{"formula": "2D heterostructure GaGeTe/MoSi₂N₄", "xc": "r2SCAN+rVV10 with HSE06 band edges", "conduction band offset (GaGeTe relative to MoSi₂N₄) [eV]": -0.177}
{"formula": "2D heterostructure MoS₂/WSi₂N₄", "xc": "r2SCAN+rVV10 with HSE06 band edges", "conduction band offset (MoS₂ relative to WSi₂N₄) [eV]": -1.183}
{"formula": "2D heterostructure WSi₂N₄/WSeS", "xc": "r2SCAN+rVV10 with HSE06 band edges", "conduction band offset (WSi₂N₄ relative to WSeS) [eV]": 1.042}
{"formula": "2D heterostructure PtSeS/MoTeSe", "xc": "r2SCAN+rVV10 with HSE06 band edges", "conduction band offset (PtSeS relative to MoTeSe) [eV]": -0.367}